DFT results

gaseous SeO2Cl, name: chlorodioxoselenium; binary-encounter-Bethe (BEB) theory on Hartree-Fock orbitals with an ωB97M-V threshold (remark: not checked against measurements; its ionization threshold is unsure); ⟨σ_ion v⟩ for Maxwellian electrons at kT_e = 2 eV: 7.8e-17 m³/s; ⟨σ_ion v⟩ for Maxwellian electrons at kT_e = 3 eV: 8.7e-16 m³/s; ⟨σ_ion v⟩ for Maxwellian electrons at kT_e = 5 eV: 7.3e-15 m³/s; ⟨σ_ion v⟩ for Maxwellian electrons at kT_e = 10 eV: 4.6e-14 m³/s
gaseous RhMeF, name: fluoro(methyl)rhodium; binary-encounter-Bethe (BEB) theory on Hartree-Fock orbitals with an ωB97M-V threshold (remark: not checked against measurements; Hartree-Fock's electronic state may differ from DFT's); ⟨σ_ion v⟩ for Maxwellian electrons at kT_e = 2 eV: 1.7e-16 m³/s; ⟨σ_ion v⟩ for Maxwellian electrons at kT_e = 3 eV: 1.5e-15 m³/s; ⟨σ_ion v⟩ for Maxwellian electrons at kT_e = 5 eV: 1e-14 m³/s; ⟨σ_ion v⟩ for Maxwellian electrons at kT_e = 10 eV: 5.7e-14 m³/s
gaseous YH3, name: yttrium trihydride; binary-encounter-Bethe (BEB) theory on Hartree-Fock orbitals with an ωB97M-V threshold (remark: not checked against measurements; Hartree-Fock's electronic state may differ from DFT's); ⟨σ_ion v⟩ for Maxwellian electrons at kT_e = 2 eV: 5e-16 m³/s; ⟨σ_ion v⟩ for Maxwellian electrons at kT_e = 3 eV: 3.4e-15 m³/s; ⟨σ_ion v⟩ for Maxwellian electrons at kT_e = 5 eV: 1.7e-14 m³/s; ⟨σ_ion v⟩ for Maxwellian electrons at kT_e = 10 eV: 6.9e-14 m³/s
gaseous AlFBr2, name: dibromofluoroaluminium; binary-encounter-Bethe (BEB) theory on Hartree-Fock orbitals with an ωB97M-V threshold (remark: not checked against measurements); ⟨σ_ion v⟩ for Maxwellian electrons at kT_e = 2 eV: 1.9e-16 m³/s; ⟨σ_ion v⟩ for Maxwellian electrons at kT_e = 3 eV: 1.9e-15 m³/s; ⟨σ_ion v⟩ for Maxwellian electrons at kT_e = 5 eV: 1.4e-14 m³/s; ⟨σ_ion v⟩ for Maxwellian electrons at kT_e = 10 eV: 7.5e-14 m³/s
gaseous Sc(vinyl)Cl2, name: dichloro(vinyl)scandium; binary-encounter-Bethe (BEB) theory on Hartree-Fock orbitals with an ωB97M-V threshold (remark: not checked against measurements; Hartree-Fock's electronic state may differ from DFT's); ⟨σ_ion v⟩ for Maxwellian electrons at kT_e = 2 eV: 2.9e-16 m³/s; ⟨σ_ion v⟩ for Maxwellian electrons at kT_e = 3 eV: 2.7e-15 m³/s; ⟨σ_ion v⟩ for Maxwellian electrons at kT_e = 5 eV: 1.9e-14 m³/s; ⟨σ_ion v⟩ for Maxwellian electrons at kT_e = 10 eV: 1e-13 m³/s
gaseous TaS2, name: tantalum disulfide; binary-encounter-Bethe (BEB) theory on Hartree-Fock orbitals with an ωB97M-V threshold (remark: not checked against measurements; Hartree-Fock's electronic state may differ from DFT's); ⟨σ_ion v⟩ for Maxwellian electrons at kT_e = 2 eV: 8e-16 m³/s; ⟨σ_ion v⟩ for Maxwellian electrons at kT_e = 3 eV: 5.4e-15 m³/s; ⟨σ_ion v⟩ for Maxwellian electrons at kT_e = 5 eV: 2.9e-14 m³/s; ⟨σ_ion v⟩ for Maxwellian electrons at kT_e = 10 eV: 1.2e-13 m³/s
gaseous MoEtCl4, name: tetrachloro(ethyl)molybdenum; binary-encounter-Bethe (BEB) theory on Hartree-Fock orbitals with an ωB97M-V threshold (remark: not checked against measurements; Hartree-Fock's electronic state may differ from DFT's); ⟨σ_ion v⟩ for Maxwellian electrons at kT_e = 2 eV: 4.3e-16 m³/s; ⟨σ_ion v⟩ for Maxwellian electrons at kT_e = 3 eV: 3.7e-15 m³/s; ⟨σ_ion v⟩ for Maxwellian electrons at kT_e = 5 eV: 2.6e-14 m³/s; ⟨σ_ion v⟩ for Maxwellian electrons at kT_e = 10 eV: 1.4e-13 m³/s
gaseous SnFCl3, name: trichlorofluorotin; binary-encounter-Bethe (BEB) theory on Hartree-Fock orbitals with an ωB97M-V threshold (remark: not checked against measurements); ⟨σ_ion v⟩ for Maxwellian electrons at kT_e = 2 eV: 1e-16 m³/s; ⟨σ_ion v⟩ for Maxwellian electrons at kT_e = 3 eV: 1.3e-15 m³/s; ⟨σ_ion v⟩ for Maxwellian electrons at kT_e = 5 eV: 1.2e-14 m³/s; ⟨σ_ion v⟩ for Maxwellian electrons at kT_e = 10 eV: 7.3e-14 m³/s